First-principles data

At the r2SCAN+rVV10 level, Sb$_{5}$Se$_{8}$ (No. 216) shows an average volume per atom of 31 Å^3/atom.
According to r2SCAN, the (120) face of Cu$_{2}$GeS$_{2}$Se$_{2}$Zn (No. 31) has a surface formation energy of 0.3 J/m².